HSE06 gives interstitial C near the SiO2/4H-SiC interfaces on both polar faces (amorphous SiO2 on 4H-SiC(000-1) (C face), interface no. 2, 2.2 Å from the interface into the SiO2, coordinated by 2 O + 1 Si at q = +2 and by 1 O + 2 Si at q = -2) (remark: one site in one model) a net spin moment (charge state -1) of 1 μB, a length of the C atom's shortest bond, to O (charge state -1) of 1.388 Å, an intrinsic atomic orbital (IAO) charge of the C atom (charge state -1) of -0.48 e and a largest Hirshfeld spin of one atom, on C (charge state -1) of 0.56 μB.